First-principles data

Ag2VPO6 (No. 12)
functional: DFT (r2SCAN)
shortest distance from V to its first shell of neighbours: 1.624 Å
longest distance from V to its first shell of neighbours: 1.692 Å

vanadium diphosphide (No. 12)
functional: DFT (r2SCAN)
shortest distance from V to its first shell of neighbours: 2.418 Å
longest distance from V to its first shell of neighbours: 3.112 Å

alpha-V2O5 (Pmmn), +0.75% shear strain between [010] and [100]
functional: DFT (r2SCAN)
remark: doubtful: two programs disagree under PBEsol
shortest distance from V to its first shell of neighbours: 1.573 Å

Ba2V3O9 (P21)
functional: DFT (r2SCAN)
shortest distance from V to its first shell of neighbours: 1.648 Å
longest distance from V to its first shell of neighbours: 1.832 Å